First-principles data

With r2SCAN+rVV10//rev-vdW-DF2, we obtain for the reaction MoH2Cp2* → MoHCp2* + H* on Mo(321) precovered with 10.8 H per nm² (1.67 nm² cell) (remark: the same calculation in rev-vdW-DF2 missed its lab check on clean surfaces' barriers) an energy of the transition state relative to the gas-phase reactant of -3.47 eV and an energy of the transition state less that on the clean surface, both relative to the gas of 1.53 eV.

Calculations on the reaction (CH3)2NNH2* → CH3N(CH2)NH2* + H* on Ru(0001) precovered with 1.3 hfac per nm² (1.59 nm² cell, hfac: hexafluoroacetylacetonate) with r2SCAN+rVV10//rev-vdW-DF2 (remark: the same calculation in rev-vdW-DF2 missed its lab check on clean surfaces' barriers; any barrier to entering the layer is left out) yield an energy of the transition state relative to the gas-phase reactant of -2.14 eV.

Calculations on the reaction Rh(C2H4)2(Cp)* → Rh(C2H4)2* + (Cp)* on Rh(111) precovered with 7.6 CO per nm² (1.57 nm² cell) with RPBE//rev-vdW-DF2 (remark: any barrier to entering the layer is left out; DFT didn't follow the whole path) yield an energy of the transition state relative to the gas-phase reactant of 0.99 eV.

Calculations on the reaction Ir(CH2CHCHCH2)(Cp)* → Ir(CH2CHCCH2)(Cp)* + H* on Ir(111) precovered with 5.6 CO per nm² (1.61 nm² cell) with RPBE//rev-vdW-DF2 (remark: the barrier may be too low, as DFT didn't follow the whole path; any barrier to entering the layer is left out; the saddle is mainly another motion than the bond's breaking) yield an energy of the transition state relative to the gas-phase reactant of 1.22 eV.